VPtNi [Pmmm, no. 47], (001) biaxial strain, ε = -3%
functional: LDA
DOS within ~0.2 eV of E_F: 0.742 states/eV per atom

LuNi4Sn [F-43m]
functional: LAK
DOS within ~0.2 eV of E_F: 0.763 states/eV per atom

VTiO4 [Cmmm, no. 65], lattice fixed to that of ZrTiO4
functional: PBEsol
DOS within ~0.2 eV of E_F: 0.651 states/eV per atom
spin polarization around the Fermi energy: 100 %
maximum spin magnetic moment on a single atom: 1.046 μ_B

W4FeNiB4 [C2/m, no. 12]
functional: PBEsol
DOS within ~0.2 eV of E_F: 0.383 states/eV per atom

FeCo2Pt3Ni2 [P4mm]
functional: PBE
DOS within ~0.2 eV of E_F: 1.222 states/eV per atom
spin polarization around the Fermi energy: -56.27 %
maximum spin magnetic moment on a single atom: 2.764 μ_B

Ba2MnCrO6 [P4/mmm, no. 123]
functional: PBE+U
DOS within ~0.2 eV of E_F: 0.510 states/eV per atom
spin polarization around the Fermi energy: 92.60 %
maximum spin magnetic moment on a single atom: 3.481 μ_B

Bi2P2Te3 [R-3m]
functional: r²SCAN
remark: doubtful
DOS within ~0.2 eV of E_F: 0.124 states/eV per atom

OsIrGe [P4/nmm]
functional: PBEsol
DOS within ~0.2 eV of E_F: 1.052 states/eV per atom

Ga2PSb [P3m1, no. 156]
functional: RPBE
DOS within ~0.2 eV of E_F: 0.053 states/eV per atom

Pt2Ni2Ga3Al3 [Pm, no. 6], (001) in-plane biaxial strain of +3%, no out-of-plane cell relaxation
functional: RPBE
DOS within ~0.2 eV of E_F: 0.244 states/eV per atom
energy relative to the unstrained structure: 24.84 meV atom⁻¹
mean biaxial stress (tension positive): 7.712 GPa

Nb2S3Se [P3m1, no. 156]
functional: LDA
DOS within ~0.2 eV of E_F: 0.865 states/eV per atom

TaMoS2Te2 [P3m1, no. 156], (0001) biaxial strain, ε = +0.8%
functional: RPBE
DOS within ~0.2 eV of E_F: 0.571 states/eV per atom

LaYTi2O6 [Fm-3m, no. 225]
functional: RPBE
DOS within ~0.2 eV of E_F: 0.457 states/eV per atom

Cu6GaSn [Pmm2]
functional: PBEsol
remark: doubtful: the k-mesh, or the interpolation on it, may be too coarse
DOS within ~0.2 eV of E_F: 0.281 states/eV per atom

HgSnSTe [P4/mmm], at 4 GPa
functional: PBE
DOS within ~0.2 eV of E_F: 0.236 states/eV per atom
average Fermi velocity: 8.044 10⁵ m/s

SrZrPd4Ga4 [P4mm], -4.5% biaxial strain in the (001) plane, other dimensions held
functional: PBE
DOS within ~0.2 eV of E_F: 0.567 states/eV per atom
energy relative to the unstrained structure: 55.03 meV atom⁻¹
mean biaxial stress (tension positive): -11.36 GPa